With r2SCAN, we obtain for Cd as a dilute alloying solute in orthorhombic Y2Ge5 (space group Pmmn) a heat of solution of Cd of 0.46 eV, a heat of solution of Cd at saturation of 0.46 eV and a change of volume by one atom of Cd of 6.4 Å³. Calculations on Cd as a dilute alloying solute in tetragonal YZr2N3 (space group I4/mmm) with r2SCAN yield a heat of solution of Cd of 1.77 eV, a heat of solution of Cd at saturation of 1.77 eV and a change of volume by one atom of Cd of 3.3 Å³.